| Formula | Space group | System | Theory | Strain energy [meV atom⁻¹] | Uniaxial stress (+ tensile, − compressive) [GPa] |
|---|---|---|---|---|---|
| BaPd2Sb2 | I4/mmm | +3.6% uniaxial strain along [100] | PET-MAD-S 1.6 (machine-learned potential) | 8.820 | 3.179 |